Calculated properties

BaPbMo2O6 in Fm-3m, No. 225
functional: HSE06
remark: doubtful: the cell and its end members may not have kept one structure
energy relative to the composition-weighted average of BaMoO3 and PbMoO3 in their Pm-3m forms: 0.337 meV per atom